First-principles data

According to r2SCAN, Pt2GaSb [P-6m2] has a calculated electronic band gap of 0.00 eV.
According to r2SCAN, CoZn [P4/nmm] has a calculated electronic band gap of 0.00 eV.
According to HSE06, the calcium manganese fluoride CaMnF4 [C2/c] has a calculated electronic band gap of 5.37 eV.
At the HSE06 level, LiCa2Mn2Si5O14(OH) [P-1] shows a calculated electronic band gap of 4.81 eV.